Formula & Symmetry & System & Theory & Remark & ⁶⁹Ga isotropic hyperfine coupling [MHz] & Axial hyperfine coupling constant b of ⁶⁹Ga (with A∥ = a + 2b) [MHz] \\
\hline
gallium(III) nitride & - & substitutional As on the N site adjacent to substitutional As on the N site (As_N–As_N), charge +1, spin 1/2, about Cs symmetry, nucleus: Ga with 3 N at 1.92 to 1.93 Å and 1 As at 2.29 Å, 2.29 Å from the atom with the most spin, mean of 2 alike & DD-PBE0 on HSE06 geometries & the isotropic part lacks core polarization & -23.4 & -1.02 \\
beta-Ga2O3 & C2/m & Al on Ga's site next to Li on Ga's site, charge +1, spin 3/2, on the Ga site with 4 O at a mean 1.84 Å and the Ga site with 6 O at a mean 2.00 Å, about C1 symmetry, nucleus: Ga with 4 O at 1.82 to 1.89 Å, 3.64 Å from the atom with the most spin & r²SCAN on HSE06 geometries & the ground state is unsure; the isotropic part lacks core polarization; in a test radical the isotropic part was over 25% off the all-electron value & -26.9 & 0.45 \\
gallium(III) arsenide & - & interstitial H atom adjacent to Ga on the As site (H_i–Ga_As), charge 0, spin 1/2, about Cs symmetry, nucleus: Ga with 3 As at 2.43 to 2.45 Å, 1 Ga at 2.57 Å and 1 H at 2.74 Å, 2.57 Å from the atom with the most spin & r²SCAN on HSE06 geometries & the isotropic part lacks core polarization; in a test radical the isotropic part was over 25% off the all-electron value & 263 & 65.1 \\